Computed values

## freestanding (001)-oriented HfO2 thin film 6 cation layers thick, cut from the ferroelectric orthorhombic Pca2_1 phase, c-axis polarization, 1×2 surface periodicity, positive face gaining and negative face losing 1 O²⁻ per 52 Å²
r²SCAN+rVV10 results
remark: not checked against measurements; rough
E(triplet) − E(singlet): 4.6 eV

## freestanding (001)-oriented Hf0.5Zr0.5O2 thin film 4 cation layers thick, cut from the ferroelectric orthorhombic Pca2_1 phase, polar c axis, alternating Hf/Zr planes, 1 × (F⁻ added to the positive face, O → F on the negative face) per 26 Å² surface cell
r²SCAN+rVV10 results
remark: not checked against measurements; rough
E(triplet) − E(singlet): 4.6 eV

## 4-cation-layer free-standing (100) slab of α-PbO2-structured TiO2 (Pbcn), indices based on a 4.5 × 5.5 × 4.9 Å unit cell, bare surfaces
r²SCAN+rVV10 results
remark: not checked against measurements; rough
E(triplet) − E(singlet): 3.4 eV

## freestanding (110)-oriented ZrO2 thin film 8 cation layers thick, cut from the ferroelectric orthorhombic Pca2_1 phase, polar c axis, 3 O adsorbed as peroxide per 37 Å² cell on each surface
r²SCAN+rVV10 results
remark: not checked against measurements; rough
E(triplet) − E(singlet): 3.3 eV

## 10-cation-layer free-standing (110) slab of NaCl-type MgO (Fm-3m), 2×2 slab, +2 O (as peroxide) per surface per 50 Å² cell
r²SCAN+rVV10 results
remark: not checked against measurements; rough
E(triplet) − E(singlet): 3.7 eV

## free-standing (0001) film of 4 cation layers cut from layered hexagonal (P63/mmc) GaN, indices based on a 3.3 × 3.3 × 4.7 Å unit cell, bare surfaces
r²SCAN+rVV10 results
remark: not checked against measurements; rough
E(triplet) − E(singlet): 4.1 eV

## a free-standing (110) film of 8 cation layers cut from cubic (fluorite, Fm-3m) CeO2, with 2 × (O added as a peroxide) on each face per 42 Å² cell
r²SCAN+rVV10 results
remark: not checked against measurements; rough
E(triplet) − E(singlet): 1.6 eV

## 3-cation-layer free-standing (110) slab of NaCl-type ZnO (Fm-3m), before adsorption
r²SCAN+rVV10 results
remark: not checked against measurements; unsure, as the film's gap is nearly or fully closed in r2SCAN+rVV10; only metastable; rough
E(triplet) − E(singlet): 2.2 eV